[HSE06+BSE] rhombohedral InAsF6 in R-3: Eb^exc of the direct-exciton ground state = 1.487 eV, lowest optically allowed excitonic transition energy = 3.893 eV, n_BSE(589 nm) = 1.793
[HSE06+BSE] rhombohedral PbTl2MoWO8 in R3m: Eb^exc of the direct-exciton ground state = 0.839 eV, lowest optically allowed excitonic transition energy = 3.856 eV, n_BSE(589 nm) = 2.305
[HSE06+BSE] γ-glycine (C2H5NO2) in P31, under an applied pressure of 4 GPa: Eb^exc of the direct-exciton ground state = 3.092 eV, n_BSE(589 nm) = 1.709
[HSE06+BSE] rhombohedral LaFCl2 in R3m, +1% uniaxial strain parallel to [1-100] (remark: doubtful): Eb^exc of the direct-exciton ground state = 1.411 eV, lowest optically allowed excitonic transition energy = 4.716 eV, n_BSE(589 nm) = 1.877
[G0W0+BSE] tetragonal CaTiO3 in I4/mcm, +1.5% uniaxial strain parallel to [110]: Eb^exc of the direct-exciton ground state = 0.487 eV, n_BSE(589 nm) = 2.357 [lab value: unstrained CaTiO3 (perovskite, Pnma): refractive index = 2.34 (mean index)]
[HSE06+BSE] monoclinic C3ClN in P21/m, under an applied pressure of 4.5 GPa: Eb^exc of the direct-exciton ground state = 1.602 eV, n_BSE(589 nm) = 2.172
[HSE06+BSE] NaLiTiTeO6 in R3: Eb^exc of the direct-exciton ground state = 1.129 eV, lowest optically allowed excitonic transition energy = 3.666 eV, photon energy at which the absorption coefficient reaches 10 μm⁻¹ = 3.787 eV, optical reflectance for 589 nm light = 12.01 %, refractive index n (λ = 589 nm) = 2.061
[HSE06+BSE] trigonal Zn3SiS2F6 in P-3m1: Eb^exc of the direct-exciton ground state = 0.744 eV, n_BSE(589 nm) = 1.929